Crystal  Space group  System  Functional  Remark  Result
Ca2AuGa (010) surface  #38  6.1 Å thick layer  r²SCAN+SOC  -  density of states N(E) averaged over approximately EF ± 0.2 eV 0.767 states/eV per atom
HfFePtAl (110) surface  #216  8.7 Å thick layer  r2SCAN meta-GGA  -  density of states N(E) averaged over approximately EF ± 0.2 eV 0.599 states/eV per atom; spin polarization near the Fermi level -31.60 %; highest spin moment of any atom 2.653 μB
LaY5Sb6 (010) surface  #12  19.6 Å thick layer  HSE06 hybrid DFT  -  density of states N(E) averaged over approximately EF ± 0.2 eV 0.159 states/eV per atom
Ba6Mg2In  Fmmm  (001) surface, 9.1 Å film  HSE06 hybrid DFT  doubtful  density of states N(E) averaged over approximately EF ± 0.2 eV 1.028 states/eV per atom
Ti2Ta2Ru3Cu (11-20) surface  #160  10.9 Å thick layer  vdW-DF2  -  density of states N(E) averaged over approximately EF ± 0.2 eV 0.650 states/eV per atom
V6Mo2Mn  #12  -  r2SCAN meta-GGA  -  density of states N(E) averaged over approximately EF ± 0.2 eV 0.986 states/eV per atom
CrFe2Rh (100) surface  #139  5.4 Å thick layer  DFT (PBEsol)  doubtful  density of states N(E) averaged over approximately EF ± 0.2 eV 1.191 states/eV per atom; spin polarization near the Fermi level -36.15 %; highest spin moment of any atom 2.858 μB
PtCu2 (11-20) surface  #164  8.0 Å thick layer  HSE12s  -  density of states N(E) averaged over approximately EF ± 0.2 eV 0.384 states/eV per atom
Ag2Zn3Ga2  C2/m  -  r2SCAN meta-GGA  -  density of states N(E) averaged over approximately EF ± 0.2 eV 0.274 states/eV per atom
Fe3Pt  -  (100) film, about 7 Å thick, with Mo for the outermost Fe  DFT (PBEsol)  -  density of states N(E) averaged over approximately EF ± 0.2 eV 1.130 states/eV per atom; spin polarization near the Fermi level -8.30 %; highest spin moment of any atom 2.559 μB
TiMo2Ga2  P4/mbm  (100) surface, 16.7 Å film  r2SCAN meta-GGA  -  density of states N(E) averaged over approximately EF ± 0.2 eV 0.608 states/eV per atom
Ru3Al2B2 (100) surface  #65  7.6 Å thick layer  vdW-DF3-opt2  -  density of states N(E) averaged over approximately EF ± 0.2 eV 0.538 states/eV per atom
Mg5Pd4Ni  P4/mmm  (110) surface, 8.5 Å film  DFT-LDA  doubtful  density of states N(E) averaged over approximately EF ± 0.2 eV 0.388 states/eV per atom
Sc3Si  Pnma  (010) surface, 12.6 Å film  r2SCAN meta-GGA  -  density of states N(E) averaged over approximately EF ± 0.2 eV 1.107 states/eV per atom
AlB2-type BaGa2  #191  -  r2SCAN meta-GGA  -  density of states N(E) averaged over approximately EF ± 0.2 eV 0.555 states/eV per atom; mean carrier speed at the Fermi energy 3.455 10⁵ m/s
Nb2IrAl3 (10-10) surface  #194  8.9 Å thick layer  DFT (PBEsol)  -  density of states N(E) averaged over approximately EF ± 0.2 eV 0.504 states/eV per atom